Simulation summary

r2SCAN+SOC predicts that Ag substituting for Au (site 2 of 5) in Au14ZnIn (P4/mmm) (1 in 28) (remark: doubtful: it includes the strain energy of another functional's geometry) has a substitution energy of -0.2 eV.

PET-OMat-S+D3(BJ) (machine-learned potential) gives Bi substituting for Te (next to 1 Cd and 3 Zn) in CdZnSeTe (Pm) (1 in 8) a substitution energy of 1.7 eV.

r²SCAN gives Re replacing Pt (RePt) in Pt₃In₂ (P6₃/mmc) (1 out of 24) a substitution energy of 2.9 eV.

PET-OMat-S (machine-learned potential) gives Ni replacing Mn (NiMn) (next to 8 Al and 4 Mn) in Mn₅Al₈ (R3m) (1 out of 10) a substitution energy of -0.4 eV.

LDA predicts that As replacing P (AsP) (site 1 of 8) in Ga₃Al₃B₂P₈ (R3m) (1 out of 24) (remark: doubtful: it includes the strain energy of another functional's geometry) has a substitution energy of 0.2 eV.

HSE predicts that Ga replacing Bi (GaBi) in BiTaO₄ (Pnc2) (1 out of 4) has a substitution energy of -1.0 eV.

GGA-PBEsol gives S replacing Se (SSe) in a sheet of Mg₂SeI₂ (1 out of 7) a substitution energy of -0.2 eV.

MS-B86bl gives Cd replacing In (CdIn) in D019 Ti₃In (P6₃/mmc) (1 out of 6) (remark: doubtful: it includes the strain energy of another functional's geometry) a substitution energy of 0.8 eV.

SevenNet-0 (machine-learned potential) gives Bi replacing Ta (Bi_Ta) in Ta₂WVS₈ (P-6m2) (1 out of 6) (remark: doubtful: it includes the strain energy of another functional's geometry) a substitution energy of 4.3 eV.

rev-vdW-DF2 predicts that Nb replacing Ta (NbTa) (next to 8 Ta) in Ta₇Mo (C2/m) (1 out of 28) (remark: doubtful: it includes the strain energy of another functional's geometry) has a substitution energy of 0.0 eV.

r2SCAN+D3(BJ) gives P substituting for Se (site 7 of 8) in HfZrSn2Se8 (P3m1) (1 in 32) a substitution energy of 2.2 eV.

HSE predicts that Be replacing In (BeIn) (site 2 of 2) in cubic In₂O₃ (1 out of 16) has a substitution energy of 1.6 eV.